Computed values

At the ωB97X-D3(BJ) level, the oxidative addition reaction MoI4 + NH3 → MoH(NH2)I4 in the gas phase shows a Hirshfeld charge of Mo in the first reactant of 0.34 e, a d(N–H) of the reacting bond in the second reactant of 1.01 Å, a MBO(N–H) for the reacting bond in the second reactant of 1.00 and a Hirshfeld charge at the N center of the second reactant of -0.33 e.